Simulation summary

crystal	space group	system	functional	remark	result
otherwise H-passivated (110) surface of Ge	-	loss peak (mostly the Ge-H stretch of GeH bonded to three Ge) in the infrared difference spectrum (after less before, reacting groups only, field normal to the surface, 20 cm-1 line width) of the step AsH3(g) → AsH2* + H* (at two bonded surface atoms (bare Ge and bare Ge)), slab model with a cell area of 1.4 nm²	r2SCAN+rVV10	not checked against measurements; the product may have lower forms	per-cell reduction in infrared intensity I_IR, from peak height as a single-line equivalent 17 km/mol
amorphous Al2O3 between W(110) electrodes with 6.2 more O per nm²	-	Al atom (bonded to 5 O at 1.81 to 1.94 Å; 2.3 Å from the defect's centre; 3.4 Å into the amorphous Al2O3 from the electrode's outer plane) at an O vacancy (3.8 Å into the amorphous Al2O3 from the electrode's outer plane) in a stack	PBEsol ΔSCF on r2SCAN geometries	atoms' shifts narrowly missed their lab check; one small model of the interface; the stack has a lower, rebuilt form; includes a wider rearrangement of the stack; a lower structure may be missing; a final state screened by an electron from the metal, up to 1 eV under the poorly screened one; the oxide's binding energies are probably too high	Al 2p XPS peak position in binding energy (E_F = 0, calibrated to one measured peak) 75.81 eV
monoclinic ZrO2	P21/c	Pd on Zr's site, net spin 1 μB at charge -3 and 0 μB at charge -4	DD-r2SCAN	it has rearranged away from the named sites; a lower electronic state was found; one vibration describes it poorly; the host also self-traps holes; such values missed their lab check	photoluminescence linewidth at 0 K for recombination of a valence-band hole with the defect in charge state -4 0.40 eV
pristine (10-10) face of GaN	-	ordered monolayer of the thiol C11H24OS (R-SH → RS* + H*, R = 11-hydroxyundecyl, H* on a surface anion), molecules packed at 4.06 per nm², 2 to a cell	rev-vdW-DF2	this kind of calculation missed its lab check; such changes were mostly too negative	ΔΦ (vacuum level shift, no band bending) -0.99 eV
layered hexagonal phase of ZnO containing sodium at 4.17% and gallium at 4.17% of the cation sites, constrained to stay flat	-	zero pressure, one Zn44Na2Ga2O48 SQS	PBEsol	the same calculation in HSE06 missed its lab check	calculated E_gap (counting any defect levels) 0.84 eV
aqueous conversion of [Pb(C6H6O7)(H2O)5] (distorted pentagonal pyramidal, singlet, ligand bound by 1 carboxyl O, protonated at alcohol O and carboxyl O) to [Pb(C6H6O7)(H2O)3] (square pyramidal, singlet, ligand bound by 1 alcohol OH and 1 carboxyl O, protonated at carboxyl O and coordinated alcohol O)	-	balanced by liquid water; ligand, in any protonation state: citrate	PBE0-D3(BJ)/SMD//B3LYP-D4 with no outer waters	not checked against measurements	standard ΔG at 25 °C -7.6 kJ/mol
amorphous In-Ga-Zn-O (In:Ga:Zn = 5:1:6)	-	In atom (bonded to 5 O; 3.37 Å from the defect) at interstitial H (charge -1; as H on metal; nearest metals Zn at 1.7 Å, Zn at 1.8 Å, Zn at 2.9 Å, Zn at 2.9 Å and In at 3.1 Å)	r2SCAN	such values missed their lab check, which had only other elements; a learned potential made the glass; usually not the lowest form at this charge; the sign means little, as η is near 1	C_Q(¹¹⁵In) 189 MHz; η_Q 0.91
InSb:Ge (F-43m, N_Ge = 9.0×10²⁰ cm⁻³, 6.25% of Sb sites)	-	non-SOC calculation, ordered array of charge-neutral dopants, undoped r2SCAN+rVV10 cell parameters	r2SCAN	the same calculation in HSE06 missed its lab check	calculated shift in band-gap energy when the undoped host is given as many holes, balanced by a uniform negative background charge 0.008 eV; shift of the absorption edge to higher energy in the dopant-free host with the same number of holes in jellium 0.621 eV; hole effective mass from the plasma frequency (undoped host in jellium, same p) 0.404 m0; unscreened plasma frequency ħω_p (undoped host, same hole density, compensating jellium) 1.75 eV
amorphous In-Ga-Zn-O (In:Ga:Zn = 3:2:1)	-	O atom (bonded to 3 In and 1 Ga; 2.59 Å from the defect) at an O vacancy (charge +2; the missing O was bonded to 1 In, 2 Ga and 1 Zn; nearest metals In at 2.3 Å, Ga at 2.3 Å, Ga at 2.4 Å, Zn at 2.9 Å and Ga at 3.0 Å)	r2SCAN	not checked against measurements; a learned potential made the glass; without the cell's charged background, about 0.2 eV higher per unit of positive charge; with the core hole its sign may differ	O 1s XPS binding energy shift (initial-state approximation) referenced to the mean of all O sites in the defect-free film 0.85 eV; initial-state O 1s core-level binding energy shift relative to the same atom in the defect-free structure 0.31 eV
Pca2₁ HfO2 with Al on 3.12% and V on 3.12% of the cation sites	-	stress-free, single Hf30AlVO64 special quasirandom structure, lowest-barrier path found without constraints for polarization reversal in 32 formula units	r2SCAN	not checked against measurements	activation barrier for ferroelectric switching 38.1 meV per formula unit
bixbyite diindium trioxide	-	Mo_{In}, charge +1, spin 1, on the In site with 6 O at a mean 2.19 Å, about C2 symmetry, nucleus: In with 6 O at 2.13 to 2.28 Å, 3.85 Å from the atom with the most spin, mean of 2 alike	HSE06	rough, as it's sensitive to the k-mesh; the isotropic part lacks core polarization	¹¹⁵In hyperfine A-tensor eigenvalue with the smallest absolute value 20.7 MHz; principal ¹¹⁵In hyperfine coupling constant of intermediate magnitude 20.8 MHz; ¹¹⁵In HFC tensor principal value of greatest magnitude 23.6 MHz
amorphous SiO2 with 4.1 OH per nm²	-	reaction O-H* + O-Cu(acac)* → (O)2Cu* + Hacac (later ligand exchange; following O-H* + Cu(acac)2 → O-Cu(acac)* + Hacac; the grafted Cu is bonded to one O and one OH of the surface), 1.45 nm² cell	ωB97M-V//r2SCAN+rVV10	r2SCAN+rVV10 missed its lab check on barriers; may be largely strain; one patch of a glass that a learned potential made	forward reaction barrier, E_a,fwd 0.90 eV; backward barrier from the adsorbed products 0.06 eV; overall barrier height, largest energy difference between any state and a later, higher one, counting desorption 1.88 eV
SiH3F* on NiSi(010) (Ni/Si termination, cell with b < a < c)	-	-	detailed balance with unit sticking on r2SCAN+rVV10//rev-vdW-DF2	the same calculation in rev-vdW-DF2 missed its lab check on binding energies	base-10 logarithm of the desorption rate constant in s⁻¹ at 200 °C 5.1; base-10 logarithm of the desorption rate constant in s⁻¹ at 300 °C 7.1; base-10 logarithm of the desorption rate constant in s⁻¹ at 400 °C 8.5
baddeleyite-type hafnium(IV) oxide	-	Ba_{Hf}-Ta_{Hf} associate, most stable geometry for each charge state	DD-r2SCAN	the spin is unsure; the pair may not be bound; not checked against measurements	trap level E_t − E_v (2−/3−) 6.12 eV; pressure coefficient of ε(-2/-3) − E_V 28 meV/GPa; pressure derivative of the (-2/-3) level depth below the conduction-band minimum -20 meV/GPa
TiTaN2	I41/amd	migration of the F interstitial	r2SCAN	not checked against measurements; the real crystal is probably full of vacancies, unlike this ideal one	classical (001) in-plane migration barrier (no ZPE) 1.03 eV; E_m in the (001) plane (incl. ZPE) 1.02 eV
amorphous In-Zn-O with In:Zn = 1:1	-	O atom (bonded to 2 In and 1 Zn; 1.82 Å from the defect) at interstitial H (charge -1; as a hydroxyl; nearest metals Zn at 2.5 Å, Zn at 2.6 Å, Zn at 2.7 Å, In at 2.9 Å and Zn at 3.2 Å)	r2SCAN	not checked against measurements; a learned potential made the glass; it may ionize in a larger cell; metals trap two of the electrons, and in HSE06 such forms are almost never as stable as charge +1; without the cell's charged background, about 0.2 eV higher per unit of positive charge; with the core hole its sign may differ	O 1s XPS binding energy shift (initial-state approximation) referenced to the mean of all O sites in the defect-free film 0.14 eV; initial-state O 1s core-level binding energy shift relative to the same atom in the defect-free structure 0.06 eV
bare tetragonal SrTiO3(001), TiO2-ended	-	ordered monolayer of the phosphonic acid C6H7O3P (R-PO(OH)2 → RPO3H* + H*, R = phenyl, H* on a surface anion)	optB88-vdW on rev-vdW-DF2 geometries	this kind of calculation missed its lab check; at one density or more, not every molecule is bonded to the surface; at one density or more, protons moved, so the layer isn't quite the equation's product	SAM packing density with the lowest energy per adsorbate (2.2 vs 3.3 vs 4.95) 3.30 molecules/nm²
aluminium arsenide	-	O_{As}-V_{Al} associate, most stable geometry for each charge state	DD-r2SCAN	the spin is unsure; not checked against measurements	lowest principal value of the force dipole tensor at defect charge q = 0 (positive when it dilates the crystal) -20.8 eV; second-largest principal component of the elastic dipole tensor for charge state 0 (positive if the defect expands the lattice) -19.9 eV; highest principal component of the elastic dipole tensor, P_max (charge state 0, positive for expansion of the host) -3.0 eV
zinc telluride	-	Si_{Zn}, charge-neutral defect, Si relaxed from the lattice site to an interstitial-like position next to a vacancy	PBEsol	-	distance r(Si–Te) to the 3 nearest Te atoms adjacent to Si or to its site before relaxation 2.69 Å; Si–Te bond-stretching force constant k (3 closest Te among the neighbours of Si and of its original site) 3.7 eV/Å²; distance r(Si–Zn) to the 3 nearest Zn atoms adjacent to Si or to its site before relaxation 3.04 Å; Si–Zn bond-stretching force constant k (3 closest Zn among the neighbours of Si and of its original site) 0.7 eV/Å²; Si–Te distance (4th nearest Te among the neighbors of Si and of its original site) 4.23 Å; Si–Te stretching force constant for the 4th nearest Te among the neighbors of Si and of its initial site 0.1 eV/Å²
tungsten silicide	I4/mmm	one added atom of gallium, Si-site kick-out, with the displaced Si kept in the cell	r2SCAN	-	μ(Ga) 0 Bohr magnetons; trace of the relaxation volume tensor 21.1 Å^3; d_min(Ga-Si) 2.48 Å; d_min(Ga-W) 2.60 Å
ZnEt2 adsorbed on bare diamond(100), with symmetric dimers (2×1)	-	non-dissociative adsorption, θ = 0.99 nm⁻²	ωB97M-V//r2SCAN+rVV10	the same calculation in r2SCAN+rVV10 missed its lab check; at best metastable, as a reacted form is lower in r2SCAN+rVV10	binding energy to the surface (negative if bound) -0.65 eV
a Si dangling bond (backed by three O) near the interface of SiO2 on Si0.5Ge0.5(001) strained to Si	-	3.6 Å into the amorphous SiO2 from interface 2, total charge 0, reaction: Si-H + HCl → Si-Cl + H2	r2SCAN + harmonic transition-state theory	one path at one site in one model; the products have a lower arrangement; only H's modes are counted; no tunnelling; not checked against measurements	hydrogen-to-deuterium isotope effect on the backward reaction rate at 125 °C 2.1; hydrogen-to-deuterium isotope effect on the backward reaction rate at 400 °C 2.1
titanium trialuminide	I4/mmm	free-standing (101) nanofilm (thickness 1.83 nm), D022, 21 layers thick, both faces Al-terminated, termination plane 0.87 Å over the next Al layer	RPBE on rescaled r2SCAN geometries	-	electronic density of states at the Fermi energy, N(E_F) 0.414 states/(eV atom)
gas-phase reaction RuBr3 + SiH4 → RuHBr2 + SiH3Br	-	-	CCSD(T)//PBE0-D3(BJ)	not checked against measurements; the program warned about an electronic state; oxidative addition wasn't searched	apparent enthalpy barrier of the single step at 298 K, relative to infinitely separated reactants 0.1 kJ/mol
the reaction Ru(acac)2(CO)2* → Ru(acac)(CO)2* + acac* on Ru(0001) precovered with 5.0 CH3 per nm²	-	1.59 nm² cell, acac: acetylacetonate	harmonic transition-state theory on optB88-vdW//rev-vdW-DF2	the same calculation in rev-vdW-DF2 missed its lab check on clean surfaces' barriers; may be too fast, as any rise to the separated fragments isn't counted	log₁₀ of the forward rate constant k_f (s⁻¹) at 200 °C -1.7; log₁₀ of the forward rate constant k_f (s⁻¹) at 300 °C 1.1; log₁₀ of the forward rate constant k_f (s⁻¹) at 400 °C 3.0
amorphous In-Ga-O with In:Ga = 2:1	-	O atom (neighbours In at 2.13 Å (which has 6 O), In at 2.13 Å (6 O), In at 2.14 Å (5 O), In at 2.45 Å (6 O)), melt-quench model no. 7, without defects, 1 eV smearing, energy calibration from the experimental ZnO peak position	LAK with a full core hole on r2SCAN geometries	not checked against measurements; a learned potential made the glass	X-ray absorption cross-section σ at O K-edge peak 1 of 3 1.11 Mb; O K-edge absorption cross section at the 2nd of 3 peaks 0.67 Mb; O K-edge XANES peak cross-section (peak 3 of 3) 0.74 Mb
O on N's site with added H near the interface of Si3N4 on the polar faces of GaN	-	3.9 Å into the GaN from interface 1, the Ga face, (0001), of GaN against Si3N4	HSE06	one site in one model; this method missed its lab check	E_t − E_v (+2/0), GaN 2.13 eV
transition state for diffusion of B into the Al-terminated θ-CuAl2(001) surface	-	1.4 B atoms per nm², between the lowest-energy surface and subsurface (depth ≤ 2.15 Å) sites	rev-vdW-DF2	the highest saddle may be that of a move along the surface	maximum relaxation distance of any host atom 0.69 Å; host strain energy E_strain 0.53 eV
aluminium nitride	-	Ca_{Al}, charge +1, spin 1, about Cs symmetry, nucleus: Al with 4 N at 1.86 to 1.91 Å, 1.91 Å from the atom with the most spin, mean of 2 alike	PBEsol on HSE06 geometries	-	²⁷Al C_Q 4.96 MHz; spin density integrated over the atom's Voronoi cell -0.001 electrons
zinc monoxide	-	Ag_{Zn}-Mg_{Zn} associate, charge +1, spin 1, about C1 symmetry, nucleus: Zn with 4 O at 1.95 to 2.01 Å, 3.41 Å from the atom with the most spin	HSE06	the isotropic part lacks core polarization	isotropic hyperfine coupling constant of ⁶⁷Zn -6.03 MHz; axial hyperfine parameter b(⁶⁷Zn) (where A∥ = a + 2b) -0.62 MHz
amorphous In-Ga-Zn-O (In:Ga:Zn = 1:4:1)	-	H atom (neighbours Zn at 1.62 Å (which has 3 O), Ga at 1.68 Å (4 O); nearest O at 2.56 and 2.56 Å) at an O vacancy holding one H (charge +1; as H on metal; the missing O was bonded to 2 Ga and 1 Zn; nearest metals Zn at 1.6 Å, Ga at 1.7 Å, Ga at 3.1 Å, Ga at 3.1 Å and Ga at 3.3 Å)	HSE06 on r2SCAN geometries	such values missed their lab check, which had only other elements; a learned potential made the glass	²H C_Q 0.113 MHz; η_Q 0.02
amorphous In-Ga-Zn-O (In:Ga:Zn = 4:1:1)	-	O atom (bonded to 1 In, 1 Ga and 1 Zn; 3.29 Å from the defect) at an O vacancy holding two H (charge +2; as one H on metal and a hydroxyl; the missing O was bonded to 3 In and 1 Zn; nearest metals In at 2.1 Å, In at 2.3 Å, Zn at 2.3 Å, In at 2.6 Å and Ga at 3.3 Å)	r2SCAN	such values missed their lab check; a learned potential made the glass	¹⁷O NMR quadrupolar coupling parameter C_Q 5.89 MHz; η_Q 0.34